DFT results

LiCe2In3 [P6_3/mmc, #194] was studied in DFT-r2SCAN, where its occupation n_5p per In atom equals 2.2 and its indium 5p band centre (filled states only, Fermi level at zero) equals -2.05 eV.

Within DFT-r2SCAN, LaRuGe3 [I4mm, #107] is found to have an occupation n_4s per Ge atom of 1.4, a germanium 4s band centre (filled states only, Fermi level at zero) of -8.49 eV, an occupation n_4p per Ge atom of 2.5 and a germanium 4p band centre (filled states only, Fermi level at zero) of -3.13 eV.

LiNiO2 [C2/m, #12] was studied in r²SCAN+U, where its occupation n_3d per Ni atom equals 8.1, its centroid of the occupied Ni 3d PDOS (E_VBM = 0) equals -3.77 eV, its occupation n_2p per O atom equals 5.1 and its centroid of the occupied O 2p PDOS (E_VBM = 0) equals -3.51 eV.

Within r²SCAN+rVV10, CrUS4 [P2/m, #10] is found to have an occupation n_3d per Cr atom of 4.7, a centroid of the occupied Cr 3d PDOS (E_VBM = 0) of -2.11 eV, an occupation n_6d per U atom of 2.6, an occupation n_5f per U atom of 2.8, a centroid of the occupied U 5f PDOS (E_VBM = 0) of -0.92 eV and an occupation n_3p per S atom of 4.4.

Within r²SCAN+U, Mn3OF5 [Cmmm, #65] is found to have an occupation n_3d per Mn atom of 5.0, a manganese 3d band centre (filled states only, Fermi level at zero) of -3.13 eV, an occupation n_2p per O atom of 5.1, an oxygen 2p band centre (filled states only, Fermi level at zero) of -3.69 eV, an occupation n_2p per F atom of 5.7 and a fluorine 2p band centre (filled states only, Fermi level at zero) of -5.44 eV.

Within r²SCAN+rVV10, La6Ir2AsSe3 [C2/m, #12] is found to have an occupation n_5d per La atom of 2.0, a lanthanum 5d band centre (filled states only, Fermi level at zero) of -2.95 eV, an occupation n_4f per La atom of 0.2, a lanthanum 4f band centre (filled states only, Fermi level at zero) of -2.38 eV, an occupation n_5d per Ir atom of 8.1 and an iridium 5d band centre (filled states only, Fermi level at zero) of -2.62 eV.

Ag5Zn2Ga2 [P-1] was studied in DFT-r2SCAN, where its occupation n_4p per Ga atom equals 2.6 and its gallium 4p band centre (filled states only, Fermi level at zero) equals -3.78 eV.

Within DFT-r2SCAN, CuFe2Se4 [Fd-3m, #227] is found to have an occupation n_3d per Cu atom of 9.6, a copper 3d band centre (filled states only, Fermi level at zero) of -2.72 eV, an occupation n_3d per Fe atom of 6.4, an iron 3d band centre (filled states only, Fermi level at zero) of -3.56 eV, an occupation n_4p per Se atom of 4.7 and a selenium 4p band centre (filled states only, Fermi level at zero) of -3.54 eV.